Si at the Σ19 (331)[1-10] symmetric tilt grain boundary in fcc Cu, substituting for Cu, 0.9 solute atoms per nm² | r²SCAN | nearest-neighbor Si-Cu distance (shortest) 2.39 Å | Q_Bader of solute Si 0.16 e | Δδn (normal expansion, relative to clean GB) 0.00 Å